DFT results

* the reaction COOH* → CO* + OH* on Mo(110): harmonic transition-state theory on r2SCAN+rVV10//rev-vdW-DF2 (remark: the same calculation in rev-vdW-DF2 missed its lab check on barriers) base-10 logarithm of the forward reaction rate constant in s⁻¹ at 200 °C 8.6, base-10 logarithm of the forward reaction rate constant in s⁻¹ at 300 °C 9.4, base-10 logarithm of the forward reaction rate constant in s⁻¹ at 400 °C 9.9, log10 kb (s⁻¹ per site, unit coverages) at 300 °C -2.6
* reaction Al(Me-amd)(CH3)* → Al(Me-amd)* + CH3* on Ru(10-15), Me-amd: N,N'-dimethylacetamidinate: harmonic transition-state theory on RPBE//rev-vdW-DF2 base-10 logarithm of the forward reaction rate constant in s⁻¹ at 200 °C 12.8, base-10 logarithm of the forward reaction rate constant in s⁻¹ at 300 °C 12.8, base-10 logarithm of the forward reaction rate constant in s⁻¹ at 400 °C 12.7, log10 kb (s⁻¹ per site, unit coverages) at 300 °C 9.8
* cyclo[CCCH₂CH₂CCH(O)CH₂CH₂]_ads → cyclo[CCCH₂CH₂CH(O)CCHCH₂]_ads + H_ads at the iridium (211) surface: harmonic transition-state theory on rev-vdW-DF2 (remark: this method missed its lab check on barriers) base-10 logarithm of the forward reaction rate constant in s⁻¹ at 200 °C 9.0, base-10 logarithm of the forward reaction rate constant in s⁻¹ at 300 °C 9.8, base-10 logarithm of the forward reaction rate constant in s⁻¹ at 400 °C 10.3, log10 kb (s⁻¹ per site, unit coverages) at 300 °C 3.5
* MoSi₂(101̄1) surface reaction SiHI* → SiI* + H* (hexagonal crystal structure, Si-terminated slab): harmonic transition-state theory on optB88-vdW//rev-vdW-DF2 (remark: the same calculation in rev-vdW-DF2 missed its lab check on barriers; the surface itself rearranges; no saddle was found on the path) base-10 logarithm of the forward reaction rate constant in s⁻¹ at 200 °C 11.0, base-10 logarithm of the forward reaction rate constant in s⁻¹ at 300 °C 11.4, base-10 logarithm of the forward reaction rate constant in s⁻¹ at 400 °C 11.8
* reaction Rh(cod)(Cp)* + O* → Rh(cyclo[CCHCHCHCH])(cod)* + OH* on Rh(111) precovered with 7.6 O per nm², 1.57 nm² cell, cod: 1,5-cyclooctadiene: harmonic transition-state theory on optB88-vdW//rev-vdW-DF2 (remark: the same calculation in rev-vdW-DF2 missed its lab check on clean surfaces' barriers; the layer rearranges into a higher form than its reference, and a lower one may exist; the search may have missed a lower arrangement of the layer; may be too fast, as any rise to the separated fragments isn't counted) base-10 logarithm of the per-site forward rate constant in s⁻¹ at 200 °C and unit coverages 8.0, base-10 logarithm of the per-site forward rate constant in s⁻¹ at 300 °C and unit coverages 8.9, base-10 logarithm of the per-site forward rate constant in s⁻¹ at 400 °C and unit coverages 9.4